Si(100)-(2×1) surface with every surface dimer terminated by one H per atom, etch step (*Si)2(*SiH)Si(OH) + H2O2(g) → (*Si)2Si(OH)2 + *SiH(OH) (H2O2 breaking the Si-Si dimer bond), 1.18 nm² slab cell; rev-vdW-DF2//r2SCAN+rVV10 (remark: not checked against measurements); ΔE_ads before reaction (negative if bound): -0.39 eV; reaction energy relative to the separated reactants: -5.23 eV
SiO2 (amorphous, OH surface density 4.1/nm²), etch step (*O)2SiF2 + NH3(g) → (*O)SiF2(NH2) + *OH (NH3 breaking the Si-O back bond; once the site has reacted with 1 HF), cleavage of the 1.59 Å bond of the Si initially coordinated by F at 1.57 and 1.58 Å and O at 1.59 and 1.61 Å, cell area 1.45 nm²; rev-vdW-DF2//r2SCAN+rVV10 (remark: not checked against measurements; one patch of a glass that a learned potential made; one site of one small amorphous model; the surface is metastable, as it has a lower form); ΔE_ads prior to reaction (< 0 when bound): -0.79 eV